Computed values

| compound | system | theory | remark | result |
|---|---|---|---|---|
| hydrogen-passivated silicon (110) surface outside the reaction site | reaction Si2H5* → SiH* + SiH4(g) (elimination from an adsorbed fragment; the group's SiH3 leaves with one of its own H atoms) at two bonded surface atoms (Si-Si2H5 and Si-H), 1.25 nm² cell | r2SCAN+rVV10 | not checked against measurements; no saddle was found | E_act 2.15 eV |
| amorphous SiO2 with 4.1 OH per nm² | reaction O-SiH2(NEt2)* → O-SiH2(NHEt)* + CH2=CH2 (alkene elimination; following O-H* + SiH2(NEt2)2 → O-SiH2(NEt2)* + HNEt2; the grafted Si is bonded to one O of the surface), 1.45 nm² cell | rev-vdW-DF2//r2SCAN+rVV10 | not checked against measurements; one patch of a glass that a learned potential made | E_act 1.82 eV; activation energy of the reverse reaction starting from the adsorbed products 0.89 eV |
| β-Si3N4(0001) bearing 6.0 NH2 groups and 6.0 NH groups per nm² | reaction N-Si(SiCl3)Cl2* + NH3 → N-Si(SiCl3)Cl(NH2)* + HCl (co-reactant's ligand exchange; following N-H* + Si2Cl6 → N-Si(SiCl3)Cl2* + HCl; the grafted Si is bonded to one NH of the surface; SiCl3 = trichlorosilyl), 1.50 nm² cell | RPBE//r2SCAN+rVV10 | r2SCAN+rVV10 missed its lab check on barriers; the saddle may be that of another motion | transition-state energy relative to the adsorbed state 0.42 eV; transition-state energy relative to the separated reactants 0.54 eV; reverse barrier from an intermediate 0.10 eV; E_a,overall incl. desorption (largest energy increase from any state to a later one) 0.62 eV |
| Si0.5Ge0.5(100) (2×1) reconstruction with one H on each atom of the dimers | etch step (*Ge)2(*GeH)SiF + HF(g) → (*Ge)2SiF2 + *GeH2 (HF breaking the Si-Ge dimer bond), at a site where one Si atom starts bonded to F at 1.61, Ge at 2.38, Ge at 2.39, Ge at 2.45 Å, 1.22 nm² cell | RPBE//r2SCAN+rVV10 | r2SCAN+rVV10 missed its lab check on barriers; one random arrangement of the alloy | ΔE‡ relative to the adsorbed state 1.38 eV; transition-state energy relative to the separated reactants 1.32 eV; E_a,rev 2.19 eV |
| O-terminated TiN(111) with 1 ML O on the sites of the next N layer and H on 1/3 of the O atoms | reaction O-H* + Mo(MeCp)(CO)2(NO) → O-Mo(CO)2(NO)* + MeCpH (Mo(MeCp)(CO)2(NO) = dicarbonyl(methylcyclopentadienyl)(nitrosyl)molybdenum), 0.93 nm² cell | optB88-vdW//r2SCAN+rVV10 | r2SCAN+rVV10 missed its lab check on barriers; the path was followed in a higher electronic state | ΔE‡ (from the adsorbed state) 1.37 eV; transition-state energy relative to the separated reactants 0.35 eV |